Calculated properties

LaOI (P4/nmm, #129) by r2SCAN meta-GGA → high-frequency dielectric constant 4.43
KLiBeF4 (R3, #146) by r²SCAN+rVV10 → theoretical density 2.28 g/cm³, cohesive energy per atom 4.75 eV per atom
cubic ZnIn2S4 (Fd-3m, #227) by r²SCAN+rVV10 → lowest Γ-point optical vibrational wavenumber 52 cm^-1, maximum phonon frequency ω_max 363 cm^-1
LiMgAuIn (F-43m, #216) by r2SCAN meta-GGA → average volume per atom 17.8 A^3/atom
HgInF4 (P-1, #2) by HSE06, on the structure from r²SCAN → high-frequency dielectric constant (HSE06) 2.58
L21 Ru2MnGe by r2SCAN meta-GGA → net spin moment 0.00 Bohr magnetons per atom
CaScS2 (R-3m, #166) by r2SCAN meta-GGA → median-to-maximum ratio of the plasma frequencies along the three principal axes 1, mean imaginary relative permittivity ε″ due to interband transitions in the 800–2500 nm range 2.6, ⟨σ_abs⟩/V over the 700–1350 nm band for a small sphere in H₂O 28.1 μm² per μm³, ⟨σ_abs⟩/V over the 400–700 nm band for a small sphere in H₂O 15.4 μm² per μm³
ordered W0.5Mo0.5O3 (Pm, #6) by r²SCAN+D4 → theoretical density 6.24 g/cm³, E_hull (compound itself excluded from the hull) 51 meV per atom
ilmenite-type MgSnO3 by HSE06 hybrid DFT → calculated Eg (direct) 4.83 eV, theoretical density 5.64 g/cm³, E_hull (compound itself excluded from the hull) 15 meV per atom
demicheleite-(I) (BiSI) (Pnma, #62) by r²SCAN+rVV10 with independent particles and r²SCAN+rVV10's gap, at long wavelengths → zero-frequency birefringence at the independent-particle level 0.415, zero-frequency IPA refractive index n(0) 3.12
TlLaCd2Se4 (P-3m1) by r²SCAN+rVV10 → net spin moment 0.00 Bohr magnetons per atom
LiZnIn (P-6m2, #187) by DFT (PBEsol) → average volume per atom 18.5 A^3/atom
CuMg2I2Br3 (P21/m, #11) by HSE06 hybrid DFT → calculated Eg (direct) 3.35 eV
KLaS2 (P63/mmc, #194) by r²SCAN+rVV10 (remark: without LO-TO splitting) → ω_max(Γ) 277 cm^-1
CaB2S4 (R-3) by HSE06 hybrid DFT → total (electronic + ionic) dielectric constant 12.3
NaCaScF6 (P3, #143), compare: mixture by DFT (PBEsol) → DFT energy gap at the PBEsol level 6.43 eV
Heusler Pd2TiAl (Fm-3m) by r²SCAN+rVV10 → net spin moment 0.00 Bohr magnetons per atom
rock-salt HoP by r2SCAN meta-GGA (remark: 4f moments left out) → net spin moment 0.00 Bohr magnetons per atom
PdAl2 (Fm-3m) by r2SCAN meta-GGA → net spin moment 0.00 Bohr magnetons per atom
ordered K0.25Li0.75Br (I-42m, #121) by r2SCAN meta-GGA → calculated Eg (direct) 5.14 eV
Zr4TiTe4 (I4/m, #87), wavelength: 633, thickness: 10 by r²SCAN, for the best-conducting or the mean polarisation (remark: above a zero of ε1 at 1.75 eV that is too damped to count) → ħω_p of the lowest plasmon (most conductive polarisation or polarisation average) 18.71 eV
CsMgBr3 (Pm-3m, #221) by HSE06 hybrid DFT → calculated bandgap 3.80 eV
Li2ZnSiO4 (Pmn21) by GW (G0W0@r²SCAN) → calculated bandgap 7.23 eV
GaSi6SCl (P3m1), temperature: 300, bands: hse06, carriers: electrons, doping: 19 by strained cells' levels (r²SCAN, without spin-orbit coupling) → deformation potential Ξ of the conduction band 3.4 eV
RbCl (F-43m, #216) by DFT (PBEsol) → net spin moment 0.00 Bohr magnetons per atom
K2LiBP2 (Immm) by r²SCAN+rVV10 → theoretical density 1.73 g/cm³, E_hull (compound itself excluded from the hull) 122 meV per atom, cohesive energy per atom 3.28 eV per atom
Cu2CrSnS4 (I-42m, #121) by r²SCAN+rVV10 → theoretical density 4.44 g/cm³, E_hull (compound itself excluded from the hull) 169 meV per atom, cohesive energy per atom 3.95 eV per atom
Li3AlF6 (R-3, #148) by DFT (PBEsol) → formation energy per atom -3.21 eV per atom [experiment: Li3AlF6 (B): formation enthalpy = -808.7 kcal/mol (298 K)]
Ba2Sn(BO3)2 (C2/m, #12) by HSE06 hybrid DFT → calculated bandgap 3.06 eV
Fe2NiRh (I4/mmm) by r2SCAN meta-GGA → largest atom-resolved magnetic moment 3.25 μ_B, μ_0M_s 1.85 T, magnitude of the spin polarization at the Fermi level 70 %
CsIn(CO3)2 (R-3, #148) by HSE06 hybrid DFT → high-frequency dielectric constant 2.53, lowest Γ-point optical vibrational wavenumber 57 cm^-1, maximum zone-center phonon frequency with LO-TO splitting 1589 cm^-1
Ba6AgInN2 (Cm, #8) by r2SCAN meta-GGA → net spin moment 0.07 Bohr magnetons per atom